Calculated properties

monoclinic hafnium dioxide, N-for-O substitution adjacent to an Y-for-Hf substitution, charge +4, at a 3-fold site of O, C1 symmetry, local vibrational mode: the 2nd highest of 3, mainly a stretch of O-N
functional: r2SCAN
remark: its lab check passed, but had no case like this
harmonic ¹⁴N → ¹⁵N isotope shift for the defect N atom: -24.6 1/cm
¹⁶O → ¹⁸O isotope shift of the harmonic frequency for an O atom 1.28 Å from the defect N atom: -22.6 1/cm

fluorine-passivated α-Al2O3(0001) with 15.3 fluorine atoms per nm², reaction AlBr* + F* + HBr(g) → AlBr2* + HF(g) at a top Al atom (originally bonded to 3 O and 3 F), lateral cell area of 1.37 nm²
functional: r2SCAN+rVV10
remark: not checked against measurements; a state may be metastable
reaction energy of the ligand's uptake: 1.80 eV

the reaction COH* → OH* + C* on Ru/Si-terminated CsCl-type RuSi(110)
functional: rev-vdW-DF2
remark: this method missed its lab check; the surface itself rearranges
reaction barrier measured from the adsorbed reactant: 1.09 eV

α-cristobalite SiO2(101) with 4.9 single silanols per nm², band of the Hf-O stretch of OH bonded to Hf (mixed with the motion of the slab's own bonds; the highest in wavenumber of 3 such; one mode per cell) at the reacting site before the step Hf-O-H* + ZrCl4 → Hf-O-ZrCl3* + HCl (earlier: HfCl4 binds at O-H and loses Cl as HCl, then H2O replaces the grafted group's Cl with OH, releasing HCl (three times)), 1.6 nm² cell
functional: r2SCAN+rVV10
remark: such values missed their lab check in r2SCAN+rVV10; less sure, as it couples to atoms that were held
harm. freq.: 701 1/cm
harmonic frequency with H replaced by D: 682 1/cm

bare (10-10) face of GaN, surface Ga atom (bonded to 3 N, and to In of the adsorbate; 0.1 Å above the adsorbate-free surface's top heavy atom) beside reacted InMe3 (split into CH3In (on Ga and N), CH3 (on N) and CH3 (on Ga)), 1.01 nm⁻² coverage
functional: r2SCAN ΔSCF on r2SCAN+rVV10 geometries
remark: its lab check passed, but had no case like this; other products may be lower
Ga 2p3/2 binding energy shift relative to the substrate peak: 0.24 eV
initial-state part of BE(Ga 2p3/2) − BE(substrate Ga 2p3/2): 0.46 eV
final-state term of ΔEB(Ga 2p3/2) relative to the substrate peak: -0.22 eV

an N dangling bond (backed by two Si and one Ga) near the interface of Si3N4 on the polar faces of Al0.25Ga0.75N, 1.5 Å into the amorphous Si3N4 from interface 1, the metal face, (0001), of Al0.25Ga0.75N against Si3N4, total charge 0, reaction: N• + H2 → N-H + H
functional: LC-ωPBE
remark: one path at one site in one model; the bonds that change differ from those named; the released atom ends up bonded, not free; more than one step, with one saddle converged; not checked against measurements
ΔETS vs. DB⁰ + H2(g): 1.27 eV

N substituting for one Mo atom at a depth of 3.1 Å in Si-terminated tetragonal MoSi2(112), N moves off-site on relaxation
functional: BEEF-vdW on rescaled rev-vdW-DF2 geometries
remark: the same calculation in rev-vdW-DF2 missed its lab check on pure metals
formation energy of substitutional N at the Mo site relative to NH3(g) − 3/2 H2(g) and Mo(s): 4.05 eV
segregation energy relative to the equivalent site 5.0 Å below the surface (negative if this site is favored): -1.17 eV

bare iridium(111), reaction BuSH → SBu* + H* (by S-H scission; BuSH = butanethiol), lateral cell area: 1.02 nm²
functional: RPBE//r2SCAN+rVV10
remark: not checked against measurements
reaction energy from the separated reactants to the adsorbed products: -1.03 eV

nitrogen incorporated in place of oxygen in an amorphous oxide of In, Ga and Zn in the atomic ratio 2:1:1, O site originally coordinated by two Zn at 1.92 and 2.02 Å and two In at 2.09 and 2.15 Å
functional: HSE06 (relaxed in HSE06)
remark: a learned potential made the glass; not checked against measurements, and a related check on crystals missed; one site in one model
donor level (0/+) below Ec: 0.62 eV
acceptor level (−/0) below Ec: 1.13 eV
transition level (−/+) above Ev: 1.40 eV
donor level (0/+) above Ev: 1.66 eV
acceptor level (−/0) above Ev: 1.15 eV

amorphous In-Ga-Zn oxide (In:Ga:Zn = 1:1:2), O atom (bonded to 1 In and 2 Zn; to 1 In and 3 Zn without the defect; 3.14 Å from the defect) at an O vacancy holding one H (charge +1; as H on metal; the missing O was bonded to 2 In and 2 Zn; nearest metals Zn at 1.8 Å, In at 2.1 Å, In at 2.3 Å, Zn at 2.5 Å and In at 3.1 Å)
functional: LAK on r2SCAN geometries
remark: such values missed their lab check; a learned potential made the glass
¹⁷O quadrupole coupling C_Q (eQV_zz/h): 5.35 MHz

gaseous InH3(OMe2)⁻, doublet, in loosely held pieces, anion of: (dimethyl ether)trihydridoindium
functional: ωB97X-D3(BJ)
d_min(In–H): 1.786 angstrom
In–O distance: 4.815 angstrom

a-In–Ga–Zn–O with cation ratio In:Ga:Zn = 1:1:4, Ga atom (neighbours O at 1.83, 1.84 and 1.84 Å; H at 1.65 Å; nearest metal Zn at 2.88 Å; 1.65 Å from the defect) at an O vacancy holding one H (charge -1; as H on metal; the missing O was bonded to 1 Ga and 2 Zn; nearest metals Ga at 1.9 Å, Zn at 2.0 Å, Zn at 2.5 Å, Zn at 3.5 Å and Zn at 3.6 Å)
functional: r2SCAN
remark: such values missed their lab check; a learned potential made the glass; metals trap two of the electrons, and in HSE06 such forms are almost never as stable as charge +1; includes a lasting rearrangement of the glass
gallium-71 quadrupolar coupling C_Q: 12.7 MHz
quadrupolar asymmetry parameter ηQ: 0.80